{"compound": "NH3* + I* → NH2* + HI* step on Al-terminated ZrAl3(110) with the D0₂₃ structure", "method": "r2SCAN+rVV10//rev-vdW-DF2", "remark": "the same calculation in rev-vdW-DF2 missed its lab check", "ΔE‡ from the separately adsorbed reactants [eV]": 2.10}